LAK on r2SCAN geometries run on a-In–Ga–Zn–O with cation ratio In:Ga:Zn = 10:1:1, In atom (bonded to 6 O; 3.29 Å from the defect) at an O vacancy (charge +2; the missing O was bonded to 3 In; nearest metals In at 1.8 Å, In at 2.4 Å, In at 2.5 Å, In at 3.2 Å and In at 3.3 Å) (remark: such values missed their lab check, which had only other elements; a learned potential made the glass; the sign means little, as η is near 1) finished: indium-115 quadrupolar coupling C_Q = 90 MHz
LAK on r2SCAN geometries run on amorphous InGaO_x (In/Ga = 1/2), In atom (bonded to 5 O; to 6 O without the defect; 3.51 Å from the defect) at an O vacancy (charge +2; the missing O was bonded to 2 Ga; nearest metals Ga at 2.2 Å, Ga at 2.7 Å, Ga at 2.9 Å, In at 3.4 Å and In at 3.5 Å) (remark: such values missed their lab check, which had only other elements; a learned potential made the glass) finished: indium-115 quadrupolar coupling C_Q = 276 MHz
HSE06 on r2SCAN geometries run on amorphous InGaO_x (In/Ga = 2/1), In atom (bonded to 6 O; 3.74 Å from the defect) at interstitial H (charge -1; as H on metal; nearest metals Ga at 1.7 Å, In at 1.9 Å, Ga at 3.0 Å, In at 3.2 Å and In at 3.4 Å) (remark: such values missed their lab check, which had only other elements; a learned potential made the glass; the structure isn't a minimum in HSE06; usually not the lowest form at this charge; the sign means little, as η is near 1) finished: indium-115 quadrupolar coupling C_Q = -240 MHz
r2SCAN run on amorphous InZnO_x (In/Zn = 2/1), In atom (bonded to 5 O; to 6 O without the defect; 1.93 Å from the defect) at an O vacancy with one H 3.3 Å away (charge -1; as H on metal; the missing O was bonded to 3 In and 1 Zn; the metals nearest to the vacant site are In at 1.8 Å, In at 1.9 Å, In at 2.0 Å, In at 3.4 Å and In at 3.5 Å) (remark: such values missed their lab check, which had only other elements; a learned potential made the glass; metals trap two of the electrons, and in HSE06 such forms are almost never as stable as charge +1) finished: indium-115 quadrupolar coupling C_Q = 154 MHz, electric-field-gradient (EFG) asymmetry η = 0.65
r2SCAN run on amorphous InGaO_x (In/Ga = 3/1), In atom (bonded to 6 O; 2.60 Å from the defect) at interstitial H (charge +1; as a hydroxyl; nearest metals Ga at 2.5 Å, In at 2.5 Å, In at 2.6 Å, In at 2.6 Å and In at 3.1 Å) (remark: such values missed their lab check, which had only other elements; a learned potential made the glass) finished: indium-115 quadrupolar coupling C_Q = -212 MHz, electric-field-gradient (EFG) asymmetry η = 0.62
LAK on r2SCAN geometries run on amorphous InGaO_x (In/Ga = 1/1), In atom (bonded to 5 O and 1 H; to 4 O without the defect; 1.86 Å from the defect) at interstitial H (charge -1; as H on metal; nearest metals Ga at 1.8 Å, In at 1.9 Å, In at 3.0 Å, In at 3.6 Å and In at 3.7 Å) (remark: such values missed their lab check, which had only other elements; a learned potential made the glass; usually not the lowest form at this charge; includes a lasting rearrangement of the glass) finished: indium-115 quadrupolar coupling C_Q = 302 MHz
r2SCAN run on amorphous InZnO_x (In/Zn = 5/1), In atom (bonded to 6 O; 3.90 Å from the defect) at interstitial H (charge -1; as H on metal; nearest metals In at 1.8 Å, In at 1.9 Å, Zn at 2.2 Å, Zn at 3.5 Å and In at 3.5 Å) (remark: such values missed their lab check, which had only other elements; a learned potential made the glass; usually not the lowest form at this charge) finished: indium-115 quadrupolar coupling C_Q = 304 MHz, electric-field-gradient (EFG) asymmetry η = 0.82
HSE06 on r2SCAN geometries run on amorphous In-Ga-Zn oxide (In:Ga:Zn = 3:1:1), In atom (bonded to 5 O; to 6 O without the defect; 2.63 Å from the defect) at an O vacancy holding two H (charge +2; as one H on metal and a hydroxyl; the missing O was bonded to 4 In; nearest metals In at 2.1 Å, In at 2.5 Å, In at 2.6 Å, In at 3.1 Å and In at 3.7 Å) (remark: such values missed their lab check, which had only other elements; a learned potential made the glass) finished: indium-115 quadrupolar coupling C_Q = 138 MHz
r2SCAN run on a-In–Ga–Zn–O with cation ratio In:Ga:Zn = 5:1:3, In atom (bonded to 6 O; 3.57 Å from the defect) at interstitial H (charge -1; as H on metal; nearest metals In at 2.0 Å, In at 2.0 Å, Zn at 2.6 Å, Zn at 3.0 Å and Ga at 3.2 Å) (remark: such values missed their lab check, which had only other elements; a learned potential made the glass; usually not the lowest form at this charge; the sign means little, as η is near 1) finished: indium-115 quadrupolar coupling C_Q = 139 MHz, electric-field-gradient (EFG) asymmetry η = 0.92
HSE06 on r2SCAN geometries run on a-In–Ga–Zn–O with cation ratio In:Ga:Zn = 1:4:1, In atom (neighbours O at 2.07, 2.17, 2.27, 2.32 and 2.46 Å; H at 1.75 Å; nearest metal Ga at 2.98 Å; 1.75 Å from the defect) at interstitial H (charge -1; as H on metal; nearest metals In at 1.7 Å, Ga at 2.6 Å, In at 2.7 Å, Ga at 2.8 Å and Zn at 2.8 Å) (remark: such values missed their lab check, which had only other elements; a learned potential made the glass; usually not the lowest form at this charge) finished: indium-115 quadrupolar coupling C_Q = -295 MHz, electric-field-gradient (EFG) asymmetry η = 0.86
HSE06 on r2SCAN geometries run on a-In–Ga–Zn–O with cation ratio In:Ga:Zn = 1:3:6, In atom (bonded to 5 O; to 6 O without the defect; 2.43 Å from the defect) at an O vacancy (charge +2; the missing O was bonded to 3 In and 1 Zn; nearest metals Zn at 2.4 Å, In at 2.4 Å, In at 2.5 Å, In at 2.7 Å and In at 2.9 Å) (remark: such values missed their lab check, which had only other elements; a learned potential made the glass; includes a lasting rearrangement of the glass) finished: indium-115 quadrupolar coupling C_Q = 249 MHz
HSE06 on r2SCAN geometries run on a-In–Ga–Zn–O with cation ratio In:Ga:Zn = 3:2:1, In atom (bonded to 6 O; 3.74 Å from the defect) at an O vacancy with one H 6.8 Å away (charge +1; as H on metal; the missing O was bonded to 2 In, 1 Ga and 1 Zn; the metals nearest to the vacant site are Zn at 1.9 Å, In at 1.9 Å, Ga at 2.3 Å, In at 2.5 Å and In at 3.4 Å) (remark: such values missed their lab check, which had only other elements; a learned potential made the glass; includes a lasting rearrangement of the glass) finished: indium-115 quadrupolar coupling C_Q = 219 MHz
r2SCAN run on amorphous In-Ga-Zn oxide (In:Ga:Zn = 3:1:2), In atom (with a share of the trapped electrons; neighbours O at 2.16, 2.23, 2.27, 2.28 and 2.36 Å; nearest metal In at 3.05 Å; 1.74 Å from the defect) at an O vacancy with one H 2.0 Å away (charge -1; as H on metal; the missing O was bonded to 3 In; the metals nearest to the vacant site are In at 1.7 Å, In at 1.7 Å, In at 2.2 Å, Ga at 3.6 Å and Ga at 3.6 Å) (remark: such values missed their lab check, which had only other elements; a learned potential made the glass; metals trap two of the electrons, and in HSE06 such forms are almost never as stable as charge +1) finished: indium-115 quadrupolar coupling C_Q = -149 MHz, electric-field-gradient (EFG) asymmetry η = 0.62
LAK on r2SCAN geometries run on amorphous In-Ga-Zn oxide (In:Ga:Zn = 2:3:1), In atom (bonded to 5 O at 2.07 to 2.23 Å) (the higher in coupling of 2 such), defect-free, quenched sample 4 (remark: such values missed their lab check, which had only other elements; a learned potential made the glass) finished: indium-115 quadrupolar coupling C_Q = 322 MHz
HSE06 on r2SCAN geometries run on glassy InGaZnO4, In atom (bonded to 5 O; 3.69 Å from the defect) at an O vacancy with one H 4.0 Å away (charge -1; as H on metal; the missing O was bonded to 1 In, 1 Ga and 1 Zn; the metals nearest to the vacant site are Ga at 1.4 Å, In at 1.7 Å, Zn at 2.2 Å, Zn at 3.3 Å and In at 3.5 Å) (remark: such values missed their lab check, which had only other elements; a learned potential made the glass; metals trap two of the electrons, and in HSE06 such forms are almost never as stable as charge +1) finished: indium-115 quadrupolar coupling C_Q = 284 MHz
HSE06 on r2SCAN geometries run on glassy In2O3, In atom (bonded to 5 O; to 6 O without the defect; 2.31 Å from the defect) at an O vacancy (charge +2; the missing O was bonded to 3 In; nearest metals In at 2.3 Å, In at 2.4 Å, In at 3.3 Å, In at 3.4 Å and In at 4.0 Å) (remark: such values missed their lab check, which had only other elements; a learned potential made the glass; includes a lasting rearrangement of the glass; the sign means little, as η is near 1) finished: indium-115 quadrupolar coupling C_Q = 228 MHz